First-principles data

gas-phase dissociation AlMe2(OAc) → AlMe2 + OAc; B2GP-PLYP-D3(BJ)//ωB97X-D3(BJ) (remark: not checked against measurements); bond dissociation energy at 0 K: 5.97 eV
the gas-phase dissociation SbFBr → SbBr + F; PBE0-D3(BJ)//ωB97X-D3(BJ) (remark: not checked against measurements); bond dissociation energy at 0 K: 4.21 eV
gas-phase dissociation BCl2(dmae) → BCl2 + dmae, dmae: 2-dimethylaminoethoxo; r2SCAN-D4//ωB97X-D3(BJ) (remark: not checked against measurements); bond dissociation energy at 0 K: 5.74 eV
gas-phase dissociation NiCl2(NMe3) → NiCl(NMe3) + Cl; r2SCAN-D4//ωB97X-D3(BJ) (remark: not checked against measurements); bond dissociation energy at 0 K: 3.69 eV
the gas-phase dissociation RuMe(CO)2 → RuMe(CO) + CO; PBE0-D3(BJ)//ωB97X-D3(BJ) (remark: not checked against measurements); bond dissociation energy at 0 K: 1.81 eV
gas-phase dissociation IrCp(CO)(PH3) → Ir(CO)(PH3) + Cp; ωB97M-V//ωB97X-D3(BJ) (remark: not checked against measurements); bond dissociation energy at 0 K: 3.82 eV
WS2 + S channel of gas-phase WS3 dissociation; ωB97M-V//ωB97X-D3(BJ) (remark: not checked against measurements; a ground state's spin is unsure); bond dissociation energy at 0 K: 4.60 eV
gas-phase dissociation GaMe2Et → GaMe2 + C2H5; PBE0-D3(BJ)//ωB97X-D3(BJ) (remark: not checked against measurements); bond dissociation energy at 0 K: 2.88 eV